First-principles data

Al<sub>2</sub>AgLiSe<sub>4</sub> in I-4
functional: HSE06+D3
calculated E<sub>g</sub>^dir: 3.39 eV
density: 4.42 g cm⁻³
energy relative to competing phases: -3 meV atom⁻¹

Sn<sub>2</sub>Ru<sub>4</sub>TaY in I4<sub>1</sub>/amd
functional: hybrid DFT (HSE06)
calculated E<sub>g</sub>^dir: 0.52 eV